dehydrated amorphous SiO2 with strained, exposed Si sites and 1.4 free OH/nm², C atom (bonded to 3 H and C; one of 4 alike) of intact adsorbed SiH3(NiPr2), surface coverage 0.69 nm⁻² | HSE06 ΔSCF on r2SCAN+rVV10 geometries (remark: not checked against measurements; one small patch, and a learned potential made the glass; the surface is metastable, as it has a lower form; at best metastable, as a reacted form is lower) | C 1s CLS vs. the C site with 3 H and one C as bonded neighbors in gas-phase SiH3(NiPr2) 0.23 eV
hydroxylated m-HfO2(-111) slab with 2.3 singly coordinated and 2.3 bridge-bonded OH groups per nm² of surface, surface Hf atom (bonded to 6 O, and to O of the adsorbate; 1.9 Å below the adsorbate-free surface's top heavy atom; one of 2 alike) beside intact adsorbed tricarbonyl(2,3-dimethylbutadiene)ruthenium, surface coverage 0.76 nm⁻² | PBEsol ΔSCF on r2SCAN+rVV10 geometries (remark: its lab check passed, but had no case like this; its calibration, in a metal, may not carry over; less sure for a transition metal in a compound) | Hf 4f7/2 XPS peak position on a binding-energy scale zeroed at the adsorbate-free surface's vacuum level and calibrated with one measured line 21.12 eV
amorphous InGaZnO4, O atom (bonded to 3 In and 1 Zn; 3.38 Å from the defect) at an O vacancy (charge 0; the missing O was bonded to 1 In, 2 Ga and 1 Zn; nearest metals Ga at 1.5 Å, Ga at 1.7 Å, Zn at 2.2 Å, In at 2.4 Å and Ga at 3.5 Å) | r²SCAN (remark: such values missed their lab check; a learned potential made the glass) | ¹⁷O quadrupole coupling C_Q (eQV_zz/h) 2.84 MHz | EFG asymmetry parameter η 0.63
gas-phase dissociation SeMe(SiH3) → SeMe + SiH3 | PBE0-D3(BJ)//ωB97X-D3(BJ) (remark: not checked against measurements) | D_0 3.06 eV
Mo(110), with half a layer of O in threefold hollows (2×1), C atom (bonded to H and 2 C; C-C 1.39 to 1.46 Å) of intact adsorbed MgCp2, coverage 0.89 per nm² | r2SCAN+rVV10 (remark: partly dissociated, with a bond stretched by over 18%) | length of the C–H bond 1.08 Å | height h above the top non-H atom of the adsorbate-free slab 1.7 Å
RuAl (ruthenium aluminide) (space group Pm-3m, cubic), ledge along [010] on the (100) surface terminated by the Al layer, unreconstructed single-layer step, vicinal (401) surface, terrace width 11.9 Å, most stable edge termination in PBEsol at mid-range chemical potentials, lowest-coordinated atom 6-fold Al, excess of 0.5 Al atoms per period relative to bulk plus terraces | GGA-PBEsol (remark: such dipoles came out smaller than the few measured ones) | step-edge dipole p_step per unit cell along the step (positive if the work function drops) -0.450 D
(001)-(2×1) surface of Si, clean away from the reaction site, reaction SiH3* → SiH2* + H* (decomposition of an adsorbed fragment; the group's H moves to a surface Si atom that is three or more bonds from its site, and its Si atom bonds to a surface Si atom that is two bonds from its site) at the two atoms of one dimer (Si-SiH3 and Si-H), surface supercell of 2.36 nm² | HSE06-D3(BJ)//r2SCAN+rVV10 (remark: not checked against measurements; a bare dimer is flat rather than buckled in some state) | energy of reaction -0.58 eV | reaction energy to the product at the most stable site found -0.84 eV
Ru(0001), with a quarter layer of O in hcp hollows (2×2), Cl atom (in Cl2Si; bonded to Si, and to Ru of the surface) of reacted SiHCl3 (split into Cl2Si (on O and Ru), H (on Ru) and Cl (on Ru)), coverage 0.99 per nm² | r2SCAN on r2SCAN+rVV10 geometries (remark: other products may be lower) | Bader charge on Cl in the ground state -0.64 e | Bader charge on Cl in the core-hole state, including the charge of the hole -0.06 e | Bader electrons gained by the adsorbate upon core-hole creation (overestimates the charge transfer) 0.63
a-Al2O3 with an OH site density of 7.2 sites/nm², reaction OH* + BuCCH → C6H9* + H2O (BuCCH = 1-hexyne), supercell area of 1.11 nm² | rev-vdW-DF2//r2SCAN+rVV10 (remark: r2SCAN+rVV10 missed its lab check on barriers; one patch of a glass that a learned potential made; the slab has a lower form) | apparent activation energy relative to the separated reactants 0.48 eV
one adsorbed rhodium atom on the (111) surface of Rh | GGA-PBEsol (remark: the same calculation in r2SCAN+rVV10 missed its lab check on metal adatoms; functionals disagree on its spin) | energy change on adsorbing an isolated atom on the surface (negative if bound) -4.954 eV